Calculated properties

| compound | space group | case | functional | remark | result |
|---|---|---|---|---|---|
| Mg3Co4Si4 | I-43m, cubic | Zn atom occupying a Mg lattice site (ZnMg), 1 in 12 | r2SCAN+SOC | - | ΔE_sub 0.81 eV |
| RuCrP2(110) surface | Pmc21, orthorhombic | 8.1 Å film | PBEsol | doubtful | vacuum work function 5.08 eV |
| Mg2Ir5ZnB2 | P4/mbm | neutral B-on-Mg antisite, 40-atom cell, from the pure elements | BEEF-vdW | doubtful: it includes the strain energy of another functional's geometry | E_form 3.13 eV |
| PtNiPb2O6 | R3, rhombohedral | - | PBEsol+DMFT | not the ground state | largest persistent d-electron local moment in the paramagnet 1.828 μB; maximum short-time (τ = 0) d-shell moment 1.885 μB |
| Nb6PtAl | Pm-3, cubic | - | PBEsol | - | electronic density of states near the Fermi level (within about 0.4 eV) 1.158 states/eV per atom |
| PdNiGe | P4/nmm, tetragonal | As atom occupying a Ge lattice site (AsGe), 1 in 8 | WC | - | electronic density of states near the Fermi level (within about 0.4 eV) 0.326 states/eV per atom |
| BiSbTe3 | Pmn21, orthorhombic | two-dimensional crystal, 2 layers | r2SCAN+D3(BJ) | - | electron effective mass 0.15 m₀ |
| Mg2Sc3Pd4(0001) surface | P-3m1, trigonal | 8.7 Å film | PBEsol | - | theoretical band gap 0.00 eV |
| VIr6Rh | P4/mmm, tetragonal | neutral interstitial H atom (H_{i}), 32-atom cell, from the pure elements | HSE06 | doubtful: it includes the strain energy of another functional's geometry | E_form 0.44 eV |
| Mg4Au5Cu | P4/mmm, tetragonal | - | PBEsol | - | electronic density of states near the Fermi level (within about 0.4 eV) 0.272 states/eV per atom |
| NiCuZnAl | P4mm, tetragonal | neutral Cu-on-Zn antisite (CuZn), 32-atom cell | WC | - | electronic density of states near the Fermi level (within about 0.4 eV) 0.357 states/eV per atom |
| NbWTi2O8 | Cmm2, orthorhombic | neutral Ti vacancy (VTi) (site 2 of 2), 24-atom cell, from the pure elements | r2SCAN | - | E_form 3.64 eV |
| La2FeAlO6 | I4/m, tetragonal | neutral Al vacancy (VAl), 40-atom cell, from the pure elements | PBEsol | not the ground state | E_form 6.07 eV |
| Mg2Co3Ga | - | (10-10) surface slab, about 8 Å thick (on the ordered crystal's own axes) | r2SCAN | doubtful | vacuum work function 3.84 eV |
| In5P2AsSb2 | Imm2 | (100) surface, 4.4 Å film | PBEsol | - | surface energy σ 0.44 J/m^2 |
| Cu2ZnGa2Se4S | Cm, monoclinic | - | r2SCAN | - | volume 21.4 Å^3/atom |